First-principles data

formula; symmetry; system; method; result
MnFeCo6Ga4; Cmmm, orthorhombic; (2+2) SL; DFT (r2SCAN); "mean density of states in a window of roughly ±0.4 eV centred on EF 0.587 states/eV per atom; spin polarisation near the Fermi level -10.78 %; maximum site-projected spin moment 3.313 Bohr magnetons"
TaRh; P4/mmm; -; PBEsol+DMFT; "highest long-lived on-site d-electron moment in the paramagnetic (PM) phase 0.022 Bohr magnetons; largest unscreened (instantaneous) d-shell local moment 1.254 Bohr magnetons; quasiparticle mass enhancement 1.035"